First-principles data

Ti2ZrRuN4 (titanium zirconium ruthenium nitride) (space group P-6m2, hexagonal), same cell size and shape as Ti2MoRuN4 by HSE06 -> density of states within about 0.2 eV of the Fermi level 0.496 states/eV per atom
Na2PdBr6 (sodium palladium bromide) (space group R-3, rhombohedral) by rev-vdW-DF2 -> volume 27.5 Å³/atom
Y2AuAg3 (space group P4mm) by r2SCAN -> density of states within about 0.2 eV of the Fermi level 0.367 states/eV per atom
intermetallic MnRh2Al (space group P4/mmm, tetragonal) by EV93 -> density of states within about 0.2 eV of the Fermi level 0.499 states/eV per atom, mean Fermi velocity 2.996 10⁵ m/s, spin polarisation near the Fermi level 64.06 %, largest spin moment on one atom 3.522 μB